First-principles data

When C_Hf near the a-HfO2/a-SiO2 interface (0.1 Å from interface 2 in a-SiO2, coordinated by 7 O) is calculated with HISS (remark: one site in one model; a metastable level in HSE06; includes a wider rearrangement of the stack; not converged with the cell's size; the same calculation in HSE06 missed its lab check), the Fermi level above the amorphous HfO2 VBM at which charge states +1 and 0 have equal formation energy is 1.08 eV, the Fermi level above the amorphous HfO2 VBM at which charge states 0 and -1 have equal formation energy is 5.27 eV, the Fermi level above the amorphous HfO2 VBM at which charge states -1 and -2 have equal formation energy is 3.32 eV, the Fermi level above the amorphous HfO2 VBM at which charge states -2 and -3 have equal formation energy is 5.93 eV and the Fermi level above the amorphous HfO2 VBM at which charge states -3 and -4 have equal formation energy is 4.86 eV.